Computed values

Crystal & Symmetry & Case & Functional & Remark & Result \\
\hline
gas-phase dissociative ionization e⁻ + RhCp(SMe2) → RhCp⁺ + Me2S + 2 e⁻ & - & - & r²SCAN-D4//ωB97X-D3(BJ) & not checked against measurements; a ground state's spin is unsure & thermodynamic threshold energy at 0 K 8.04 eV \\
O-vacancy defect in an a-Ga-Zn-O film composition of Ga:Zn = 1:2 (atomic) & - & 156-atom cell, configuration 1 & HSE06 + transition-state theory with r²SCAN prefactors & a learned potential made the glass; not checked against measurements & log₁₀ D$_{eff}$ (cm² s⁻¹) at 100 °C, accounting for trapping in charge state 0, with the Fermi level at the conduction-band minimum -23.7; log₁₀ D$_{eff}$ (cm² s⁻¹) at 200 °C, accounting for trapping in charge state 0, with the Fermi level at the conduction-band minimum -18.8; log₁₀ D$_{eff}$ (cm² s⁻¹) at 300 °C, accounting for trapping in charge state 0, with the Fermi level at the conduction-band minimum -15.6; log₁₀ D$_{eff}$ (cm² s⁻¹) at 400 °C, accounting for trapping in charge state 0, with the Fermi level at the conduction-band minimum -13.4 \\
wurtzite Al0.75Sc0.25N with B on 8.33% of the cation sites & - & (0001) film at -3% biaxial strain, one quasi-random Al32Sc12B4N48 cell & PBEsol & not checked against measurements & v$_{L}$ along c at constant D 9.59 km/s \\
the reaction CH3NH2* → CH3NH* + H* on Rh(111) & - & - & rev-vdW-DF2 & not checked against measurements & ΔE of reaction with adsorbates at infinite separation 0.11 eV \\
the gas-phase oxidative addition Ir(C2H4)Cp + H2O → IrH(C2H4)Cp(OH) & - & - & ωB97M-V//ωB97X-D3(BJ) & this method missed its lab check on transition metals' reaction enthalpies & Δ$_{r}$H(298 K) -82.5 kJ/mol; ΔG$_{rxn}$ (100 °C, 1 bar) -24.7 kJ/mol; ΔG$_{rxn}$ (200 °C, 1 bar) -9.4 kJ/mol; ΔG$_{rxn}$ (300 °C, 1 bar) 5.8 kJ/mol; ΔG$_{rxn}$ (400 °C, 1 bar) 20.8 kJ/mol \\
monoclinic (P21/c) Hf0.75Zr0.25O2 with uncompensated vacancies on 3.12% of the O sites & - & stress-free, one quasi-random Hf24Zr8O62 cell & r²SCAN+rVV10 & - & monoclinic β angle 99.0 deg; average volume per cation 34.28 Å³ \\
N at the coincidence-site interface formed by Ru(0001) and WC-structure TaN(0001) with Ta termination & - & solute at the most stable interstitial site, one per 1.01 nm², 16:13 coincidence cell, 13.9° rotation, TaN strained by 2.2% and 2.2% & r2SCAN & not checked against measurements; an idealized interface, with no sites tried inside the TaN & E$_{seg}$ relative to an interstitial site in bulk Ru (negative if bound) -3.16 eV \\
gas-phase ion-pair formation e⁻ + AlCl(OMe) → AlCl⁻ + OCH3⁺ (rearranged) + e⁻ & - & - & B2GP-PLYP-D3(BJ)//ωB97X-D3(BJ) & not checked against measurements & thermodynamic threshold energy at 0 K 9.95 eV \\
a shorted capacitor of wurtzite Al0.67Sc0.33N (0001) between C-ended TaC(111) electrodes & - & 8 cation planes thick, ordered alloy with zigzag chains of the rarer cation, rock-salt TaC strained to fit the film, abrupt single-domain model, at the interface that the polarization points toward & r²SCAN+rVV10 & not checked against measurements & Al(film)–C(electrode) contacts per unit interface area 7.2 per nm²; min. contact length (film Al to electrode C) 2.04 Å; mean contact distance d(Al_film–C_electrode) 2.04 Å; Sc(film)–C(electrode) contacts per unit interface area 3.6 per nm²; min. contact length (film Sc to electrode C) 2.23 Å; mean contact distance d(Sc_film–C_electrode) 2.23 Å \\
ZrO$_{2}$ in the tetragonal P42/nmc structure with Ba replacing 3.12% of the cations, charge-balanced by vacancies on 1.56% of the O sites & - & Zr$_{31}$BaO$_{63}$ SQS supercell, one configuration, matched to the polar phase's (111) plane at 0% biaxial strain, own lowest-energy orientation & r²SCAN+rVV10 & - & mass density ρ 6.046 g cm⁻³; effective polar phonon frequency 194 cm^-1 \\
reaction HMe-amd* → Me-amd* + H* on Co/Si-terminated CoSi(100) & - & HMe-amd: N,N'-dimethylacetamidine, Me-amd: N,N'-dimethylacetamidinate & RPBE//rev-vdW-DF2 & - & forward activation barrier from the adsorbed reactant 0.45 eV; apparent activation energy relative to the gas-phase reactant 0.06 eV \\
gas-phase reaction AuCl → Au + Cl & - & - & PBE0-D3(BJ) & not checked against measurements & bond dissociation enthalpy at 298 K 285.9 kJ/mol; ΔS$_{rxn}$ at 298 K and 1 bar 94 J/(mol K) \\
fluorinated α-Al$_{2}$O$_{3}$(0001) with 15.3 F/nm² & - & reaction AlH* + F* + H2(g) → AlH2* + HF(g) at a top Al atom (originally bonded to 3 O and 3 F), 1.37 nm^2 surface supercell & ωB97M-V//r²SCAN+rVV10 & not checked against measurements & energy change on ligand uptake 2.12 eV \\
cubic indium phosphide & F$\bar{4}$3m, cubic & migration of the Ru interstitial, path: the lowest for long-range travel, charge 0 & DD-r²SCAN & a rival form or path lies close; the same calculation in r2SCAN missed its lab check & pressure derivative of the migration barrier, dE_m/dP 1.9 Å³; strain derivative of the migration barrier for biaxial strain in the (001) plane (tensile positive), minimum over orientations -18 meV/%; strain derivative of the migration barrier for biaxial strain in the (001) plane (tensile positive), maximum over orientations 11 meV/%; smallest signed change in migration barrier per unit tensile strain over all orientations, uniaxial stress along [110] -32 meV/%; largest (most positive) strain coefficient of the migration energy among orientations, under uniaxial tension along [110] 14 meV/% \\
single platinum atom on the (111) face of palladium & - & - & RPBE & the same calculation in r2SCAN+rVV10 missed its lab check on barriers; the slab's magnetism may be an artefact & lowest hopping diffusion barrier 0.136 eV \\
gas-phase dissociative ionization e⁻ + Ru(allyl)Br(CO) → Ru(allyl)Br + CO⁺ + 2 e⁻ & - & - & B2GP-PLYP-D3(BJ)//ωB97X-D3(BJ) & not checked against measurements & thermodynamic threshold energy at 0 K 16.40 eV \\
the reaction SiI* → I* + Si* on Si-terminated TiSi(210) (axes b < c < a) & - & - & harmonic transition-state theory on r²SCAN+rVV10//rev-vdW-DF2 & the same calculation in rev-vdW-DF2 missed its lab check on barriers & log10 of the rate constant of the forward reaction in s⁻¹ at 200 °C 10.7; log10 of the rate constant of the forward reaction in s⁻¹ at 300 °C 11.0; log10 of the rate constant of the forward reaction in s⁻¹ at 400 °C 11.2; log10 k$_{b}$ (s⁻¹ per site, unit coverages) at 300 °C 8.5 \\
fluorine-doped silicate glass (SiOF) with 7 at% F (Si$_{36}$F$_{8}$O$_{68}$ supercell) & - & one N2 molecule, at the migration bottleneck of one model cell, inside a ring containing 9 Si and 9 O, centre 1.68 Å from the nearest atom of the guest-free glass, minimum guest–host distance 2.48 Å (N–F) & r²SCAN on r²SCAN+rVV10 geometries & not checked against measurements; the glass is a bond-switching model & permeation barrier (highest point on the lowest-barrier path through the glass, relative to the free gas) 1.16 eV; diffusion barrier (highest point on the lowest-barrier path through the glass, relative to the lowest-energy site) 1.24 eV \\
InP (F-43m) with C on 3.12% of the P sites (6.1×10²⁰ cm⁻³) & - & periodic array of neutral dopants, at the undoped r2SCAN+rVV10 lattice, no spin-orbit coupling & TASK on r²SCAN geometries & not checked against measurements & height of the valence-band maximum (VBM) above the Fermi energy 0.176 eV; E$_{C}$ − E$_{F}$ 1.853 eV \\
O on an outer site of N in free-standing monolayer MoSi2N4 & - & - & r²SCAN+rVV10 & depends on the cell's size; not checked against measurements & formation energy when neutral (from O2 gas and N2 gas) 0.21 eV \\
NiAl & Pm-3m & Co migration by the vacancy mechanism, on Ni's site, paired with a vacancy of Ni & PBEsol on r²SCAN geometries & - & Co magnetic moment in the lowest-energy configuration 0.0 μB \\
N-covered Mo(110) at a coverage of 4.8 N atoms/nm², starting from the clean surface & - & removal of one surface atom as Mo(g), 0.84 nm^2 surface supercell & r²SCAN+rVV10 & not checked against measurements; an upper bound & ΔE$_{removal}$ at the most favorable site found, with any ligands drawn from the surface 6.58 eV \\
nickel disilicide (NiSi$_{2}$) & - & type-B ledge (close-packed, with a triangular microfacet as its riser) on the (111)-oriented surface, fluorite structure, unreconstructed, full Si-Ni-Si trilayer termination, stoichiometric single-layer step on vicinal (110), terrace width 4.4 Å, most stable edge in PBEsol at midpoint chemical potentials, lowest-coordinated edge atom 6-fold Ni & PBEsol & - & decrease in step formation energy per step period upon structural relaxation 105 meV; number of missing neighbors within 2.80 Å per step period, in excess of those of the terraces 1.33; unit cell length along the step edge 3.81 Å; height of the surface step 3.11 Å \\
2H-molybdenum disulphide & P6$_{3}$/mmc, hexagonal & Ba-on-Mo substitution (Ba$_{Mo}$) & DD-RSH-CAM & not converged with the cell's size & (0/1−) charge transition level above the VBM 0.19 eV; (0/1−) charge transition level below the CBM 1.28 eV \\
Ni2Al3 & P-3m1 & Cl on Al's site, the 1a Al site & r2SCAN & - & Ω$_{rel}$ (supercell size: 180 sites) 4.6 Å³; nearest defect atom–Ni distance 2.35 Å; Δr(Cl), displacement of the defect atom from the site centre 0.28 Å; QTAIM charge of the Cl defect atom -0.67 e \\
dissociative ionization of gas-phase PtOCl$_{2}$ by electron impact to give PtOCl⁺ + Cl + 2e⁻ & - & - & ωB97M-V//ωB97X-D3(BJ) & not checked against measurements; a ground state's spin is unsure & thermodynamic threshold energy at 0 K 12.61 eV \\
gaseous IrH⁻ & - & anion of: iridium monohydride & ωB97M-V//ωB97X-D3(BJ) & - & 2S+1 (ground state) 2 \\
Al(CH3CH(CH2)CH3)Cp adsorbed on Al-terminated γ-TiAl(110) & - & - & optB88-vdW//rev-vdW-DF2 & the same calculation in rev-vdW-DF2 missed its lab check & E$_{f}$ [reference phases: Al(s), CH$_{4}$(g), H$_{2}$(g)] 6.89 eV \\
interstitial O in amorphous InGaZnO4 of low density (5.53 g/cm³) & - & at a site where it rests at charge 0 as a peroxide ion, with O bonded to Zn at 1.96 Å, In at 2.13 Å, and O bonded to In at 2.18 Å, In at 2.24 Å, In at 2.33 Å & HSE06 (relaxed in HSE06) & a learned potential made the glass; not checked against measurements, and a related check on crystals missed; one site in one model; includes a lasting rearrangement of the glass & effective correlation energy U -1.14 eV \\
Σ3 (33$\bar{2}$)/($\bar{1}$ $\bar{1}$ 14) [1$\bar{1}$0] asymmetric tilt GB in bcc Ta & - & - & r2SCAN & not checked against measurements & work of separation per unit area 4.90 J m-2 \\
gas-phase dissociative electron attachment e⁻ + Rh(OMe)3 → Rh(OMe)2⁻ (rearranged) + OCH3 & - & - & ωB97M-V//ωB97X-D3(BJ) & not checked against measurements; unsure, as CCSD(T) disagrees & thermodynamic threshold energy at 0 K 0.25 eV \\
otherwise clean Si(001)-2×1, with one P atom just under the site & - & reaction SiH2Cl* → SiH2* + Cl* (decomposition of an adsorbed fragment; the group's Cl moves to a surface Si atom that is three or more bonds from its site, and its Si atom bonds to a surface Si atom that is two bonds from its site) at the two atoms of one dimer (Si-SiH2Cl and Si-Cl), 2.36 nm² cell & RPBE//r²SCAN+rVV10 & not checked against measurements; its electronic state is in doubt & ΔE to the best-site product found -0.91 eV \\